First-principles data

Q: What does r²SCAN+U give for MnNb2O6 [C2/m]?
A: The distance to the next valence band of its spin is 0.65 eV.

Task: estimate the DFT-r2SCAN result for TiRhPdZn [I-4m2, no. 119].
Answer: mean Bader basin volume (Ti) 9.4 Å³, mean Bader basin volume (Rh) 18.1 Å³, mean Bader basin volume (Pd) 17.5 Å³ and mean Bader basin volume (Zn) 11.8 Å³

Q: What does DFT-r2SCAN give for BaSrLa4O8 [Pmc21, no. 26]?
A: The elastic constant (C11) is 207 GPa, the elastic constant (C12) is 75.4 GPa, the elastic constant (C13) is 67.2 GPa, the elastic constant (C22) is 139 GPa, the elastic constant (C23) is 30.9 GPa and the elastic constant (C33) is 90.0 GPa.

Q: What does DFT-r2SCAN give for CuAgAl [I4mm, no. 107]?
A: The colour CIELAB (L*) is 80, the colour CIELAB (a*) is 5, the colour CIELAB (b*) is 1 and the colour CIELAB (C*) is 5.

Task: estimate the DFT-r2SCAN result for ScHf6Zr [Amm2, no. 38].
Answer: interband ε2 (3 eV) 19 and interband ε2 (5 eV) 6.4

Task: estimate the DFT-r2SCAN result for NaSr3Gd(PO4)3F [P-3, no. 147].
Answer: electron density of states mass 39 m_e, effective density of conduction states at 300 K 6.2e+21 per cm³, distance to the next conduction band of its spin 0.00 eV, distance to the conduction bottom of the other spin 1.23 eV, hole mass 13 m_e and hole density of states mass 15 m_e

Q: What does DFT-r2SCAN give for La6YAg5 [Cmmm]?
A: The interband ε2 (3 eV) is 7.6 and the interband ε2 (5 eV) is 5.2.

Q: What does r²SCAN+U give for Na2LiUCl6 [R3]?
A: The site moments (U) is 2.71 μB.

Q: What does r²SCAN+U give for Li4Co3OF11 [P1]?
A: The formation energy is -2.47 eV/atom.

Q: What does DFT-r2SCAN give for Ba3Fe2Sn7 [Cmmm, no. 65]?
A: The states at the Fermi level is 0.55 per eV per atom.

Q: What does DFT-r2SCAN give for DyCuGe [P63mc, no. 186]?
A: The states at the Fermi level is 0.15 per eV per atom.

Q: What does DFT-r2SCAN give for Ti2MnFeIr2Al2 [P-4m2]?
A: The bulk modulus is 163 GPa.

Q: What does DFT-r2SCAN give for Y2Rh3Ga [R-3m, no. 166]?
A: The absorption of a small sphere in water (400 to 700 nm) is 14 μm²/μm³ and the absorption of a small sphere in water (700 to 1350 nm) is 3.9 μm²/μm³.

Task: estimate the DFT-r2SCAN result for LaPt4Al6 [P-6m2, no. 187].
Answer: states at Fermi level with spin-orbit coupling 0.38 per eV per atom and cohesive energy with spin-orbit coupling 5.28 eV/atom

Task: estimate the r²SCAN + spin-orbit coupling result for SrAg2SiSeS3 [P1].
Answer: valence spin splitting 0.00 meV, conduction spin splitting 0.00 meV and conduction spin splitting coefficient α 0.05 eV Å

Task: estimate the DFT-r2SCAN result for LaFeRuGe2 [I-4m2, no. 119].
Answer: electrons per atom (filled shells, Ru 4d) 7.5, band centre from the Fermi level (filled shells, Ru 4d) -2.43 eV, electrons per atom (filled shells, Ge 4s) 1.3, band centre from the Fermi level (filled shells, Ge 4s) -9.22 eV, electrons per atom (filled shells, Ge 4p) 2.9 and band centre from the Fermi level (filled shells, Ge 4p) -3.29 eV